Calculated properties

compound; symmetry; system; theory; result
PtRhO₄; Cmmm; Bi-on-Rh substitution (BiRh), 1-in-4 replacement; PBEsol; electronic DOS in a window of about ±0.4 eV centered on the Fermi energy 0.488 states/eV per atom
MoTaS₄; P-6m2; As-on-S substitution (AsS) (next to 3 Ta), 1-in-16 replacement; PBE+D3(BJ); electronic DOS in a window of about ±0.4 eV centered on the Fermi energy 0.365 states/eV per atom
MoHf₃N₄; Pmn2₁; Nb-on-Hf substitution (NbHf) (site 1 of 3), 8.33% Nb-doped; PBEsol; electronic DOS in a window of about ±0.4 eV centered on the Fermi energy 0.366 states/eV per atom
Ni₂Pt₂Fe₃Mn; Pmmm; -; PBEsol; "electronic DOS in a window of about ±0.4 eV centered on the Fermi energy 1.109 states/eV per atom; spin polarization near the Fermi level -31.81 %; largest on-site spin moment 2.974 μB"